DFT results

formula, system, method, remark, result
gas-phase reaction AlMe(OH)2 → AlMe(OH) + OH, -, PBE0-D3(BJ), not checked against measurements, bond dissociation enthalpy at 298 K 516.3 kJ/mol; reaction entropy at 298 K and 1 bar 155 J/(mol K)
gas-phase reaction ZnCl(acac) → Zn(acac) + Cl, acac: acetylacetonato, PBE0-D3(BJ), -, bond dissociation enthalpy at 298 K 443.1 kJ/mol; reaction entropy at 298 K and 1 bar 136 J/(mol K)
the gas-phase reaction BiCl2(OMe) → BiCl2 + OMe, -, ωB97M(2)//PBE0-D3(BJ), not checked against measurements, bond dissociation enthalpy at 298 K 260.7 kJ/mol
gas-phase reaction HfI(NMe2)3 → Hf(NMe2)3 + I, -, CCSD(T)//PBE0-D3(BJ), not checked against measurements, bond dissociation enthalpy at 298 K 410.4 kJ/mol
gas-phase reaction Ni(triaz)2 → Ni(triaz) + triaz, "triaz: 1,3-diisopropyltriazenido", ωB97M(2)//PBE0-D3(BJ), not checked against measurements; a ground state's spin is unsure, bond dissociation enthalpy at 298 K 371.4 kJ/mol
gas-phase reaction Cu(hfac)(NMe3) → Cu(hfac) + NMe3, hfac: hexafluoroacetylacetonato, ωB97M-V//PBE0-D3(BJ), this method missed its lab check, bond dissociation enthalpy at 298 K 142.8 kJ/mol; Gibbs energy of reaction at 298 K and 1 bar 95 kJ/mol; Gibbs energy of reaction at 500 K and 1 bar 59 kJ/mol; Gibbs energy of reaction at 700 K and 1 bar 24 kJ/mol
the gas-phase reaction CdH → Cd + H, -, ωB97M-V//PBE0-D3(BJ), -, bond dissociation enthalpy at 298 K 84.9 kJ/mol; Gibbs energy of reaction at 298 K and 1 bar 64 kJ/mol; Gibbs energy of reaction at 500 K and 1 bar 49 kJ/mol; Gibbs energy of reaction at 700 K and 1 bar 34 kJ/mol
gas-phase reaction Cd(NMe2) → Cd + NMe2, -, r²SCAN-D4//PBE0-D3(BJ), not checked against measurements, bond dissociation enthalpy at 298 K 23.3 kJ/mol
gas-phase reaction AlCl2(OEt) → AlCl2 + OEt, -, r²SCAN-D4//PBE0-D3(BJ), not checked against measurements, bond dissociation enthalpy at 298 K 440.0 kJ/mol
gas-phase reaction ZrCl3(NHEt) → ZrCl3 + NHEt, -, r²SCAN-D4//PBE0-D3(BJ), not checked against measurements, bond dissociation enthalpy at 298 K 380.4 kJ/mol
gas-phase reaction Rh(hfac)(CO)2 → Rh(CO)2 + hfac, hfac: hexafluoroacetylacetonato, ωB97M(2)//PBE0-D3(BJ), not checked against measurements, bond dissociation enthalpy at 298 K 453.6 kJ/mol
the gas-phase reaction MoF3Cl2 → MoF3Cl + Cl, -, ωB97M-V//PBE0-D3(BJ), -, bond dissociation enthalpy at 298 K 230.0 kJ/mol; Gibbs energy of reaction at 298 K and 1 bar 188 kJ/mol; Gibbs energy of reaction at 500 K and 1 bar 160 kJ/mol; Gibbs energy of reaction at 700 K and 1 bar 133 kJ/mol
gas-phase reaction Pb(OtBu)2 → Pb(OtBu) + OtBu, -, CCSD(T)//PBE0-D3(BJ), not checked against measurements, bond dissociation enthalpy at 298 K 286.2 kJ/mol
gas-phase reaction MoCl4(thf)2 → MoCl3(thf)2 + Cl, thf: tetrahydrofuran, PBE0-D3(BJ), -, bond dissociation enthalpy at 298 K 290.7 kJ/mol; reaction entropy at 298 K and 1 bar 158 J/(mol K)
the gas-phase reaction SrBr2 → SrBr + Br, -, CCSD(T)//PBE0-D3(BJ), not checked against measurements, bond dissociation enthalpy at 298 K 414.4 kJ/mol
gas-phase reaction InMe2(OMe) → InMe(OMe) + Me, -, r²SCAN-D4//PBE0-D3(BJ), not checked against measurements, bond dissociation enthalpy at 298 K 231.2 kJ/mol
the gas-phase reaction Ni(CO)3(N2) → Ni(CO)2(N2) + CO, -, ωB97M-V//PBE0-D3(BJ), "this method missed its lab check; unsure, as CCSD(T) disagrees", bond dissociation enthalpy at 298 K 93.2 kJ/mol; Gibbs energy of reaction at 298 K and 1 bar 47 kJ/mol; Gibbs energy of reaction at 500 K and 1 bar 15 kJ/mol; Gibbs energy of reaction at 700 K and 1 bar -16 kJ/mol
gas-phase reaction Y(guan)3 → Y(guan)2 + guan, "guan: N,N'-diisopropyl-2-dimethylamidoguanidinato", r²SCAN-D4//PBE0-D3(BJ), not checked against measurements; the functionals disagree widely, bond dissociation enthalpy at 298 K 462.8 kJ/mol
gas-phase reaction Zr(NMe2)3(hfac) → Zr(NMe2)3 + hfac, hfac: hexafluoroacetylacetonato, ωB97M(2)//PBE0-D3(BJ), not checked against measurements, bond dissociation enthalpy at 298 K 537.6 kJ/mol
gas-phase reaction Sn(OH)2 → Sn(OH) + OH, -, ωB97M(2)//PBE0-D3(BJ), not checked against measurements, bond dissociation enthalpy at 298 K 406.9 kJ/mol
the gas-phase reaction Pb(OH)2 → Pb(OH) + OH, -, r²SCAN-D4//PBE0-D3(BJ), not checked against measurements, bond dissociation enthalpy at 298 K 326.4 kJ/mol
gas-phase reaction S(NH2)2 → S(NH2) + NH2, -, ωB97M(2)//PBE0-D3(BJ), not checked against measurements, bond dissociation enthalpy at 298 K 256.3 kJ/mol
gas-phase reaction TaCl4(iPr-amd) → TaCl4 + iPr-amd, "iPr-amd: N,N'-diisopropylacetamidinato", CCSD(T)//PBE0-D3(BJ), not checked against measurements, bond dissociation enthalpy at 298 K 402.7 kJ/mol
the gas-phase reaction SiF3(NEtMe) → SiF3 + NEtMe, -, CCSD(T)//PBE0-D3(BJ), not checked against measurements, bond dissociation enthalpy at 298 K 445.3 kJ/mol
gas-phase reaction Ca(OEt)2 → Ca(OEt) + OEt, -, r²SCAN-D4//PBE0-D3(BJ), not checked against measurements, bond dissociation enthalpy at 298 K 378.4 kJ/mol
gas-phase reaction Ga(vinyl)3 → Ga(vinyl)2 + vinyl, -, ωB97M-V//PBE0-D3(BJ), not checked against measurements, bond dissociation enthalpy at 298 K 358.6 kJ/mol; Gibbs energy of reaction at 298 K and 1 bar 304 kJ/mol; Gibbs energy of reaction at 500 K and 1 bar 267 kJ/mol; Gibbs energy of reaction at 700 K and 1 bar 229 kJ/mol
gas-phase reaction Co(MeCp)(CO)2 → Co(CO)2 + MeCp, -, CCSD(T)//PBE0-D3(BJ), not checked against measurements; a large T1 diagnostic, bond dissociation enthalpy at 298 K 393.7 kJ/mol
gas-phase reaction BiH2(CF3) → BiH2 + CF3, -, ωB97M-V//PBE0-D3(BJ), not checked against measurements, bond dissociation enthalpy at 298 K 206.5 kJ/mol; Gibbs energy of reaction at 298 K and 1 bar 160 kJ/mol; Gibbs energy of reaction at 500 K and 1 bar 128 kJ/mol; Gibbs energy of reaction at 700 K and 1 bar 97 kJ/mol
gas-phase reaction TaF3Cl2 → TaF3Cl + Cl, -, ωB97M(2)//PBE0-D3(BJ), -, bond dissociation enthalpy at 298 K 405.4 kJ/mol
the gas-phase reaction GeMe2(NH2)2 → GeMe(NH2)2 + Me, -, ωB97M-V//PBE0-D3(BJ), -, bond dissociation enthalpy at 298 K 325.7 kJ/mol; Gibbs energy of reaction at 298 K and 1 bar 274 kJ/mol; Gibbs energy of reaction at 500 K and 1 bar 239 kJ/mol; Gibbs energy of reaction at 700 K and 1 bar 204 kJ/mol
gas-phase reaction MgFCl → MgCl + F, -, ωB97M-V//PBE0-D3(BJ), not checked against measurements, bond dissociation enthalpy at 298 K 580.6 kJ/mol; Gibbs energy of reaction at 298 K and 1 bar 543 kJ/mol; Gibbs energy of reaction at 500 K and 1 bar 516 kJ/mol; Gibbs energy of reaction at 700 K and 1 bar 490 kJ/mol
the gas-phase reaction AsCl2 → AsCl + Cl, -, CCSD(T)//PBE0-D3(BJ), -, bond dissociation enthalpy at 298 K 294.7 kJ/mol